According to r²SCAN+rVV10, C17H15ClO3S [P-1] has a mean atomic volume of 10 A^3/atom.
According to DFT-HSE06, OSeSrZn [Pnma] has a calculated band gap of 3.2 eV.
According to DFT-r2SCAN, Ca2MgPt2 [Immm] has an imaginary part of the interband dielectric function at 0.5 eV of 19, an imaginary part of the interband dielectric function at 0.75 eV of 25, an imaginary part of the interband dielectric function at 1 eV of 22, an imaginary part of the interband dielectric function at 1.25 eV of 12, an imaginary part of the interband dielectric function at 1.5 eV of 13 and an imaginary part of the interband dielectric function at 2 eV of 9.8.
According to DFT-r2SCAN, TaVWMo [F-43m] has a NN Ta–V separation of 2.73 Å, a NN V–Mo separation of 2.73 Å and a NN W–Mo separation of 2.73 Å.